Simulation summary

compound & space group & system & functional & remark & result \\
\hline
cesium strontium cadmium antimonide (Cs$_2$SrCdSb$_2$) & P$\bar{4}$m2, tetragonal & - & DFT-LDA & - & m$_e$* 0.10 mₑ \\
Nb-Sn compound NbSn & I4/mmm, tetragonal & - & RPA@r2SCAN & - & formation energy -0.08 eV per atom \\
Na2CN2 & C2/m & - & TASK & - & m$_e$* 0.66 mₑ \\
Pd$_2$Si$_5$GeP$_4$ & P1, triclinic & -4.5% axial strain along [010] at fixed cross-section & r²SCAN & - & energy difference ΔE with respect to the unstrained lattice 27.38 meV atom⁻¹; uniaxial stress σ (positive in tension) -11.63 GPa \\
ordered SnPbSe$_{0.25}$S$_{0.25}$Te$_{1.5}$ & P$\bar{1}$, no. 2 & - & PET-MAD-S 1.6 (machine-learned potential) & - & volume per atom 32.1 Å³/atom \\
Y-Au-Hg compound YAu$_4$Hg$_2$ & I4/mmm, tetragonal & - & GGA-PBEsol & doubtful: two programs disagree under PBEsol & 193 nm refractive index 1.000 \\
Co-Ni-Pd compound Co$_8$NiPd & P3m1, trigonal & - & PET-OMat-S (machine-learned potential) & - & formation energy 0.04 eV per atom \\
rubidium lanthanum rhenium nitride (Rb$_2$LaReN$_4$) & I$\bar{4}$, tetragonal & - & r²SCAN & - & calculated band gap 2.21 eV \\
Bi2O2Se & I4/mmm & +0.75% shear strain between [001] and [100] & vdW-DF2 & - & calculated band gap 0.21 eV \\
Pd3AgCu4In4 & P3m1 & - & PET-OMat-S (machine-learned potential) & - & formation energy -0.16 eV per atom \\
scandium titanium nitride (Sc$_2$TiN$_3$) & Cmmm, orthorhombic & - & GGA-PBEsol & - & volume per atom 10.4 Å³/atom \\
Cu$_2$CdGeTe$_4$ & I$\bar{4}$, tetragonal & (001) biaxial strain, ε = -3% & SevenNet-l3i5 (machine-learned potential) & - & volume per atom 29.0 Å³/atom \\